Formula & Space group & Case & Theory & Remark & Calculated band gap [eV] \\
\hline
SnCdSSe & Pm & on the lattice of SnGeSSe & rev-vdW-DF2 & - & 0.00 \\
Nb2TaC2 & #15 & - & HSE06 & - & 0.00 \\
TaW4MoN6 & #187 & - & MS0 & - & 0.00 \\
WMo2Se4Te2 & #156 & - & TASK & - & 0.61 \\
MoPt3Se8 & C2/m & - & HSE06 & - & 0.00 \\
TbPtAs & #216 & - & BEEF-vdW & - & 0.00 \\
CaO6Cl2 & #15 & - & DD-r²SCANH & - & 8.92 \\
YLiO2 & P63/mmc & - & PBEsol & - & 3.37 \\
Pd4In3Sn3 & #13 & - & HISS & - & 0.00 \\
BaGdGe2 & #63 & - & HSE06 & - & 0.00 \\
MgLa4Ag2Zn & #166 & +1% uniaxial deformation along [0001], cell otherwise fixed & LDA+SOC & - & 0.00 \\
Sn4SSe6Te & #156 & +4.5% uniaxial deformation along [11-20], cell otherwise fixed & HSE06+D3(BJ) & - & 0.00 \\
HgPbF6 & #148 & with the lattice vectors of HgCrF6 & r2SCAN & doubtful & 1.87 \\
Co2AgCuAl6 & #156 & at 3 GPa & AM05 & - & 0.00 \\
Sr2CaZr3O9 & #6 & - & r2SCAN & - & 4.37 \\
Ta3NbO10 & P1 & +3% uniaxial strain along [100], other dimensions held & HSE06 & - & 4.39 \\